Calculated properties

At the HSE level, the point defect Cd(Zn) (next to 3 In and 6 La) in InZnLa (space group No. 157) (1 of 9 replaced) shows a density of states within about 0.4 eV of the Fermi level of 0.529 states/eV per atom.
According to MS1, the point defect v(La)^0 in Fe2LaKO6 (space group No. 123) (40-atom cell, chemical potentials of the pure elements) (remark: doubtful: it includes the strain energy of another functional's geometry) has a defect formation energy of 11.6 eV.
At the GGA-PBEsol level, the Ga2InAs2Sb (100) surface (space group No. 44) (6.3 Å slab) shows an electron affinity of 4.7 eV.
According to optPBE-vdW, the SnCu2SSe2 (110) surface (space group No. 36) (11.8 Å slab) (remark: doubtful: it includes the strain energy of another functional's geometry) has a surface energy of 0.5 J/m².